First-principles data

1. V2Te3, Bi substituting for Te (site 1 of 3) in a sheet, 16.7% Bi: BEEF-vdW (remark: doubtful) workfunction 4.67 eV
2. BaCoSi₂ in Pmmn: r2SCAN meta-GGA average DOS within approximately ±0.4 eV of the Fermi level 0.503 states/eV per atom
3. La2PbCl2 in P-3m1, neutral Cl vacancy, 30-atom cell: HSE06+D3(BJ) (remark: doubtful: the moment doesn't fit the electron count, so bands are partly filled on this k-mesh) calculated maximum bandgap in the neighbourhood of the Fermi energy 0.432 eV, calculated energy gap between occupied and unoccupied states 0.000 eV, total spin magnetic moment of the cell 0.500 μ_B, max. atomic spin moment ms 0.029 μ_B
4. Fe₂CoPd in P4/mmm: SevenNet-l3i5 (machine-learned potential) bulk modulus K 130 GPa